First-principles data

formula  space group  functional  result
LiCrTe2  No. 227  r²SCAN+rVV10  incompressibility 45 GPa
hexagonal Mn3Ge  -  DFT (r2SCAN)  ρ_calc 7.22 g/cm³; formation energy with respect to competing phases 36 meV/atom; E_coh per atom 3.51 eV atom⁻¹; total DOS at the Fermi energy 0.59 per eV per atom